DFT results

MgCdZn2Te4 in P-42m | r2SCAN meta-GGA (remark: without LO-TO splitting) | highest phonon wavenumber at q = 0 (without LO–TO splitting): 265 1/cm